First-principles data

According to PBEsol+DMFT, monoclinic RuInI₆ (C2, no. 5) has a largest local d moment surviving at long times in the paramagnet of 0.839 μB and a max. instantaneous d moment of 1.522 μB.

According to MACE-MPA-0 (machine-learned potential), LuScMn3FeC4 (C2) has a highest zone-center phonon frequency of the computed cell of 747.3 1/cm and a mixing energy relative to LuScMn₄C₄ and LuScFe₄C₄ in the F222 structure of 9.661 meV per atom.

At the HSE06 level, a neutral Y vacancy (site 3 of 3) in orthorhombic Y₃Sc₂In₂N₇ (Imm2, no. 44) (28 atoms per supercell) shows a calculated max. energy gap near EF of 1.438 eV, a calculated energy of the lowest unoccupied state relative to the highest occupied state of 0.000 eV, a total spin moment per cell of 1 μB and a maximum spin magnetic moment on a single atom of 0.429 μB.

According to HSEsol, monoclinic Ca₂MoO₅ (100) (C2, no. 5) (12.9-Å-thick slab) has an ionization potential of 6.35 eV.

According to TASK, orthorhombic MgCdZnS₃ (010) (Imm2, no. 44) (7.9-Å-thick slab) has a conduction band minimum below the vacuum level of 2.61 eV.

According to r2SCAN+rVV10, a Fe atom occupying a Ga lattice site (site 2 of 3) in monoclinic Ga₃AlBAs₅ (Cm, no. 8) (site fraction 1/15) (remark: doubtful: it includes the strain energy of another functional's geometry) has a ΔE_sub of 1.67 eV.

According to PET-OMAD-S (machine-learned potential), monoclinic HfTaSSe₃ (Pm, no. 6) (remark: doubtful: it includes the strain energy of another functional's geometry) has a ΔHf of -1.12 eV per atom.

According to PBEsol, monoclinic Pd₈AuIn₂ (C2/m, no. 12) has a density of electronic states g(E) within roughly 0.4 eV on either side of the Fermi level of 0.669 states/eV per atom.